{"compound": "low-density amorphous InGaZnO₄ (4.75 g/cm³)", "system": "In atom (bonded to 4 O; to 5 O without the defect; 2.27 Å from the defect) at an O vacancy (charge 0; the missing O was bonded to 3 In; nearest metals In at 1.8 Å, In at 1.9 Å, In at 2.3 Å, Ga at 3.2 Å and Zn at 3.6 Å)", "method": "HSE06 on r2SCAN geometries", "remark": "such values missed their lab check, which had only other elements; a learned potential made the glass", "¹¹⁵In quadrupole coupling C_Q (eQV_zz/h) [MHz]": -359}